With HSE06, we obtain for a (11-20)-oriented surface of ordered In$_{0.2}$Ga$_{0.8}$P$_{0.8}$As$_{0.2}$ (R3m) (3.9 Å thin film) a theoretical minimum direct band gap of 2.718 eV.

With HSEsol, we obtain for the (11-20) surface of MgCu2Se2 (R-3m) (15.7 Å film) a theoretical minimum direct band gap of 1.445 eV.